First-principles data

| Compound | Space group | Case | Theory | Remark | Result |
|---|---|---|---|---|---|
| intermetallic ZrMoAl | #38 | - | r2SCAN | - | shear modulus μ 66 GPa; Young's modulus (Y) 172 GPa |
| MnFe7 | I4/mmm | interstitial Li | r2SCAN | - | binding energy (BE) of one additional Li atom -3.35 eV; single-Li insertion potential -3.35 V; lattice volume expansion due to a single lithium interstitial 15.2 Å3; change in the cell's net magnetic moment due to a single lithium interstitial 0.66 μ_B |
| TiTaSi | Fddd | - | r2SCAN | - | crystal density 9.02 g/cm3; formation energy with respect to competing phases -2 meV per atom; cohesive energy (E_coh) 6.45 eV per atom; density of states at the Fermi level 0.66 per eV per atom |
| Y2SiTe | #166 | - | r2SCAN+rVV10 | - | formation energy per atom -1.31 eV per atom |
| SrCa2Cu2 | Cmc21 | - | r2SCAN | - | crystal density 3.28 g/cm3; formation energy with respect to competing phases 20 meV per atom; cohesive energy (E_coh) 2.82 eV per atom; density of states at the Fermi level 0.62 per eV per atom |
| La2PdGe (lanthanum palladium germanide) | #11 | (20-1)-oriented surface | r2SCAN | - | work function Φ 2.57 eV |
| Sc2GaS | Cmcm | - | r2SCAN | - | total magnetic moment per atom 0.00 Bohr magnetons per atom |
| (310)-oriented intermetallic LaMg8Al4 surface | #139 | - | r2SCAN | - | surface energy γ 0.80 J m⁻² |
| Bi7FeGa16S32 | I4 | - | r2SCANh | the magnetic order is undecided | total magnetic moment per atom 0.09 Bohr magnetons per atom |
| Hg3BeSe4 (mercury beryllium selenide) | #121 | Zn_i center | r2SCAN+rVV10 | with one Hg atom pushed out of its site, may include the filling of a band, with the framework broken | binding energy (BE) of one additional Zn atom -0.82 eV |
| NaBa3N (sodium barium nitride) | #194 | - | r2SCAN | - | crystal density 3.39 g/cm3; formation energy with respect to competing phases -25 meV per atom; cohesive energy (E_coh) 2.79 eV per atom; density of states at the Fermi level 0.60 per eV per atom |
| (100)-oriented CdAsP surface | #33 | - | r2SCAN | - | E_vac − E_VBM 4.81 eV |